{"compound": "Si", "space_group": "Fd-3m, No. 227", "system": "ordered alloy formed by replacing 1 out of every 16 Si atoms with In, neutral Si15In cell of symmetry F-43m", "method": "DFT-r2SCAN", "remark": "good to about 1 Å³", "(V_alloy − V_host) per In atom [Å^3]": 12.3}